First-principles data

| Compound | Symmetry | Case | Functional | Result | experiment |
|---|---|---|---|---|---|
| Sr-Rh compound SrRh | Pnma | - | r²SCAN | D_calc 5.77 g/cc; energy above the lowest-energy combination of other phases 2 meV atom⁻¹; atomization energy per atom 3.86 eV per atom; density of states at the Fermi level 0.46 per eV per atom | - |
| platinum thallium selenide PtTl6Se2 | R-3 | - | r2SCAN+rVV10 | D_calc 10.03 g/cc; energy above the lowest-energy combination of other phases 54 meV atom⁻¹; atomization energy per atom 3.12 eV per atom; density of states at the Fermi level 0.06 per eV per atom | - |
| Nb-Rh-Pd compound NbRh3Pd2 | R3m | - | r²SCAN | D_calc 11.63 g/cc; energy above the lowest-energy combination of other phases 34 meV atom⁻¹; atomization energy per atom 5.53 eV per atom; density of states at the Fermi level 0.78 per eV per atom | - |
| NaBaCoWO6 | F-43m | without spin polarization | r²SCAN | D_calc 7.19 g/cc; atomization energy per atom 5.48 eV per atom | - |
| iron boride FeB2 | P2_1/m | - | r²SCAN | D_calc 6.06 g/cc; energy above the lowest-energy combination of other phases 50 meV atom⁻¹; atomization energy per atom 5.81 eV per atom; density of states at the Fermi level 0.04 per eV per atom | - |
| CsBaSr2Mg7Al9N16 | P1 | - | r²SCAN | D_calc 3.96 g/cc; energy above the lowest-energy combination of other phases 11 meV atom⁻¹; atomization energy per atom 4.77 eV per atom | - |
| Ag-Al compound AgAl3 | P6_3/mmc | - | r2SCAN+rVV10 | D_calc 4.75 g/cc; energy above the lowest-energy combination of other phases 162 meV atom⁻¹; atomization energy per atom 3.46 eV per atom; density of states at the Fermi level 0.39 per eV per atom | - |
| copper nickel selenide CuNi2Se6 | Pbca | - | r²SCAN | D_calc 6.53 g/cc; energy above the lowest-energy combination of other phases 2 meV atom⁻¹; atomization energy per atom 3.41 eV per atom; density of states at the Fermi level 0.31 per eV per atom | - |
| strontium indium protactinium oxide Sr2InPaO6 | P2_1/c | - | r²SCAN | D_calc 6.87 g/cc; energy above the lowest-energy combination of other phases -10 meV atom⁻¹; atomization energy per atom 6.08 eV per atom | - |
| GdRu2Si | Cmcm | - | r²SCAN | D_calc 8.94 g/cc; energy above the lowest-energy combination of other phases 40 meV atom⁻¹; atomization energy per atom 5.96 eV per atom; density of states at the Fermi level 0.48 per eV per atom | - |
| TlGa11As12 | P3m1 | - | r²SCAN | D_calc 5.55 g/cc; energy above the lowest-energy combination of other phases 19 meV atom⁻¹; atomization energy per atom 3.22 eV per atom | - |
| europium magnesium mercury telluride EuMg8Hg23Te32 | P-42m | - | r2SCAN+rVV10 | D_calc 6.75 g/cc; energy above the lowest-energy combination of other phases 31 meV atom⁻¹; atomization energy per atom 2.19 eV per atom | - |
| Mg7MnScGa8Al7O32 | P1 | - | r²SCAN | D_calc 4.59 g/cc; energy above the lowest-energy combination of other phases 20 meV atom⁻¹ | - |
| In11IrSi12Se36 | P321 | - | HSE06+D3 | D_calc 5.50 g/cc | - |
| copper magnesium oxide Cu4MgO5 | I4/m | - | r²SCAN | D_calc 5.94 g/cc; energy above the lowest-energy combination of other phases 128 meV atom⁻¹; atomization energy per atom 4.23 eV per atom | - |
| ZnSn5(PO4)6 | R3 | - | r²SCAN | D_calc 4.25 g/cc; energy above the lowest-energy combination of other phases 18 meV atom⁻¹; atomization energy per atom 5.08 eV per atom | - |
| thallium titanium oxide Tl2Ti4O9 | P-1 | - | r2SCAN+rVV10 | D_calc 6.00 g/cc; atomization energy per atom 6.21 eV per atom | - |
| magnesium cadmium telluride MgCdTe2 | I-42d | - | r²SCAN | D_calc 4.72 g/cc; atomization energy per atom 2.64 eV per atom | - |
| Au-Cu-Al compound Au2CuAl | Fm-3m | - | r²SCAN | D_calc 13.31 g/cc; energy above the lowest-energy combination of other phases -2 meV atom⁻¹; atomization energy per atom 3.84 eV per atom; density of states at the Fermi level 0.25 per eV per atom | - |
| cesium magnesium arsenide CsMgAs | P4/nmm | - | r²SCAN | D_calc 4.14 g/cc; energy above the lowest-energy combination of other phases -137 meV atom⁻¹; atomization energy per atom 2.59 eV per atom | - |
| Y2(CN2)3 | R-3c | - | r²SCAN | D_calc 2.77 g/cc; energy above the lowest-energy combination of other phases 6 meV atom⁻¹; atomization energy per atom 6.36 eV per atom | - |
| LaBiO2Se | I41/amd | - | r²SCAN | D_calc 7.73 g/cc; energy above the lowest-energy combination of other phases 28 meV atom⁻¹; atomization energy per atom 5.10 eV per atom | - |
| Hf4TlGaPbN2 | P3m1 | - | r²SCAN | D_calc 12.85 g/cc; energy above the lowest-energy combination of other phases 181 meV atom⁻¹; atomization energy per atom 5.63 eV per atom; density of states at the Fermi level 0.31 per eV per atom | - |
| Hf3TiN | C2/m | - | r²SCAN | D_calc 11.26 g/cc; energy above the lowest-energy combination of other phases 90 meV atom⁻¹; atomization energy per atom 6.49 eV per atom; density of states at the Fermi level 0.96 per eV per atom | - |
| aluminum boride Al23B50 | P-1 | - | r²SCAN | D_calc 3.09 g/cc; energy above the lowest-energy combination of other phases -21 meV atom⁻¹; atomization energy per atom 5.44 eV per atom; density of states at the Fermi level 0.09 per eV per atom | - |
| copper gallium aluminum oxide Cu3GaAl10O18 | P1 | - | r²SCAN | D_calc 4.36 g/cc; energy above the lowest-energy combination of other phases 51 meV atom⁻¹; atomization energy per atom 5.95 eV per atom | - |
| Fe-Al compound Fe5Al3 | Pmmm | - | r²SCAN | D_calc 5.98 g/cc; atomization energy per atom 4.45 eV per atom; density of states at the Fermi level 0.489 per eV per atom | - |
| scandium carbide Sc2C | P-3m1 | without spin polarization | r²SCAN | D_calc 3.13 g/cc; density of states at the Fermi level 0.814 per eV per atom | - |
| W-Pt-Ag compound WPtAg | I4mm | - | r²SCAN | D_calc 16.89 g/cc; energy above the lowest-energy combination of other phases 69 meV atom⁻¹; atomization energy per atom 5.61 eV per atom; density of states at the Fermi level 0.42 per eV per atom | - |
| radium titanium oxide Ra4TiO6 | C2/m | - | r²SCAN | D_calc 8.28 g/cc; energy above the lowest-energy combination of other phases 45 meV atom⁻¹; atomization energy per atom 5.42 eV per atom | - |
| GeO2 | I4/m | - | r²SCAN | D_calc 5.87 g/cc; energy above the lowest-energy combination of other phases 35 meV atom⁻¹; atomization energy per atom 4.97 eV per atom | GeO2 (phase not stated): cohesive energy 5.01 eV per atom (heats of formation); GeO2 (tetragonal, P42/mnm): density 6.24 g/cm³ |
| strontium calcium oxide Sr2CaO3 | P-3m1 | - | r²SCAN | D_calc 4.56 g/cc; energy above the lowest-energy combination of other phases 25 meV atom⁻¹; atomization energy per atom 5.39 eV per atom | - |